When V$_{O}^{×}$ (site 2 of 6) in Zn$_2$MgO$_3$ (#6) (24-atom cell, from the pure elements) is calculated with DFT-r2SCAN, the formation energy E$_f$ is 4.62 eV.

When V$_{Y}^{×}$ (site 1 of 4) in ScY$_4$Se$_7$ (#8) (36-atom cell, from the pure elements) is calculated with DFT-HSE06 (remark: doubtful: it includes the strain energy of another functional's geometry), the formation energy E$_f$ is 3.21 eV.

When V$_{Te}^{×}$ (site 1 of 7) in Hg$_5$Be$_2$Te$_7$ (#8) (42-atom cell, from the pure elements) is calculated with DFT-HSE06 (remark: doubtful: it includes the strain energy of another functional's geometry), the formation energy E$_f$ is 1.58 eV.

We ran DFT-PBEsol on V$_{As}^{×}$ in PtLaAs (#194) (36-atom cell, from the pure elements) and found that its formation energy E$_f$ is 3.36 eV.